At the r²SCAN level, Y3Ir3Si [C2/m] shows a L* (CIELAB colour) of 79, a redness (a*) of 2, a CIE b* of 1 and a CIELAB chroma C* of 3.